Computed values

Within r2SCAN+rVV10, the reaction N2H4 → NHNH2* + H* (dissociative adsorption) on RuO2(110) surface, no adsorbates or surface termination groups (surface cell area 1.18 nm²) (remark: this method missed its lab check on barriers; r2SCAN+rVV10's magnetism here may be an artefact) is found to have an activation barrier (from the adsorbed state) of 0.37 eV, a transition-state energy (relative to the separated reactants) of -2.20 eV and a reverse barrier of 0.32 eV.

The reaction SiH2Cl2(g) → SiHCl2* + H* (dissociative adsorption; SiHCl2 goes to the Sn atom and H to the Ge atom) at the two atoms of one dimer (bare Ge and bare Sn) on otherwise H-covered Ge(001)-2×1 (2.56 nm² cell) was studied in HSE06-D3(BJ)//r2SCAN+rVV10 (remark: r2SCAN+rVV10 missed its lab check on barriers; one fragment hasn't reached its own site; the saddle may be that of another motion), where its activation barrier (from an intermediate) equals 0.62 eV, its transition-state energy (relative to the separated reactants) equals -0.07 eV and its overall barrier (largest rise from any state to a later one) equals 0.62 eV.

Within rev-vdW-DF2//r2SCAN+rVV10, the reaction O-SiH(NMe2)2* + OH → O-SiH(NMe2)(OH)* + NMe2 (ligand's substitution by a radical; following O-H* + SiH(NMe2)3 → O-SiH(NMe2)2* + HNMe2; the grafted Si is bonded to one O of the surface) on α-cristobalite SiO2(101) with 4.9 single silanols per nm² (1.63 nm² cell) (remark: not checked against measurements; a higher saddle may lie on the way; an electron probably moves, or a bond changes, on adsorption; the surface has already gained unpaired spins) is found to have an activation barrier (from the adsorbed state) of 0.25 eV.

The reaction MoCl5 → MoCl4* + Cl* (dissociative adsorption) on clean nickel (111) surface (surface cell area 0.83 nm²) was studied in RPBE//r2SCAN+rVV10 (remark: r2SCAN+rVV10 missed its lab check on barriers), where its activation barrier (from the adsorbed state) equals 0.09 eV, its transition-state energy (relative to the separated reactants) equals -1.54 eV and its reverse barrier equals 0.01 eV.

The etch step (*N)2SiF2 + HF(g) + HF(g) → (*N)SiF3 + *NH + HF(g) (HF breaking the Si-N back bond, with a second HF as the proton's relay; once the site has reacted with 1 HF) on amorphous Si3N4 functionalized with NH2 (4.3/nm²) and NH (4.3/nm²) (Si site with initial bond lengths Si-F 1.59, 1.60 Å and Si-N 1.71, 1.73 Å, breaking the 1.71 Å bond, 1.16 nm² cell) was studied in r2SCAN+rVV10 (remark: this method missed its lab check on barriers; a higher saddle may lie on the way; a proton is already shared or passed in the adsorbed state; its edge-sharing tetrahedra may be unusually reactive; one patch of a glass that a learned potential made; one site of one small amorphous model; the surface is metastable, as it has a lower form), where its activation barrier (from the adsorbed state) equals 1.21 eV.

Within RPBE//r2SCAN+rVV10, the etch step CH2F2(g) → CH2F (on 1 O and 1 Y) + F (on 3 Y) (CH2F2 breaking its C-F bond) on clean bixbyite Y2O3(111) surface (1.94 nm² supercell) (remark: not checked against measurements) is found to have an activation barrier (from the adsorbed state) of 1.45 eV, a transition-state energy (relative to the separated reactants) of 1.24 eV and a reverse barrier of 3.70 eV.

Within HSE06-D3(BJ)//r2SCAN+rVV10, the reaction O-H* + Ta(NtBu)(NEt2)3 → O-Ta(NtBu)(NEt2)2* + HNEt2 (first ligand exchange) on a-HfO2 with 6.7 OH/nm² (surface cell area 1.19 nm²) (remark: r2SCAN+rVV10 missed its lab check on barriers; a barrierless path may exist; crowded by its periodic images; one patch of a glass that a learned potential made) is found to have an activation barrier (from the adsorbed state) of 0.06 eV and a transition-state energy (relative to the separated reactants) of -1.83 eV.

Within HSE06-D3(BJ)//r2SCAN+rVV10 with a ωB97M-V cluster correction, the etch step (*Si)2(*SiBr)SiBr + H2O(g) → (*Si)2SiBr(OH) + *SiHBr (H2O breaking the Si-Si dimer bond) on dimerized Si(100)-(2×1) with one terminal Si-Br bond per dimer atom (1.18 nm² supercell) (remark: r2SCAN+rVV10 missed its lab check on barriers) is found to have an activation barrier (from the adsorbed state) of 1.92 eV and an overall barrier (largest rise from any state to a later one) of 1.92 eV.